methane (CH4) (C2/c, No. 15), under an applied pressure of 8 GPa | HSE06+D3 | minimum optical phonon frequency ω_min at the Γ point (imaginary modes negative): 146.3 1/cm
CoRh4Ti5 (P4/mmm, No. 123) | PET-OMat-S (machine-learned potential) | minimum optical phonon frequency ω_min at the Γ point (imaginary modes negative): 52.01 1/cm
barium aluminum tantalate (Ba2AlTaO6) (Fm-3m, No. 225) | DFT (r2SCAN) | minimum optical phonon frequency ω_min at the Γ point (imaginary modes negative): 140.8 1/cm | directionally averaged lattice thermal conductivity κ_L at 300 K: 8.727 W m⁻¹ K⁻¹ | average κ_L at 300 K (isotopically pure): 8.766 W m⁻¹ K⁻¹
Pd4AuIn (C2/m, No. 12), under an applied pressure of 6 GPa | PET-MAD-S 1.6 (machine-learned potential) | minimum optical phonon frequency ω_min at the Γ point (imaginary modes negative): 100.9 1/cm
Pd3Au (I4/mmm, No. 139), under an applied pressure of 8 GPa | EAM (force field) | minimum optical phonon frequency ω_min at the Γ point (imaginary modes negative): 124.3 1/cm
Mo3N (P6322) | MACE-MPA-0 (machine-learned potential) | minimum optical phonon frequency ω_min at the Γ point (imaginary modes negative): 80.22 1/cm
CsInZrF6 (C2, No. 5) | PET-MAD-S 1.6 (machine-learned potential) | minimum optical phonon frequency ω_min at the Γ point (imaginary modes negative): -42.64 1/cm
PdSnF6 (R-3, No. 148) | DFT (PBEsol) | minimum optical phonon frequency ω_min at the Γ point (imaginary modes negative): 54.04 1/cm